First-principles data

At the r2SCAN meta-GGA level, the recoil ejection of H from the surface of Si(100)-(2×1), with one NH2 and one H on each dimer, and every NH2 on the same side of the row (kick along the outward normal to the H atom, which has 1 H-N bond to the surface and is outermost, 1.18 nm² cell at 0 K) shows a hydrogen–nitrogen bond length to the surface before the kick of 1.02 Å, a Bader partial charge on the recoil hydrogen atom before it is kicked of 0.44 e and an avg. Bader charge (bonded N neighbors, pre-kick) of -1.61 e.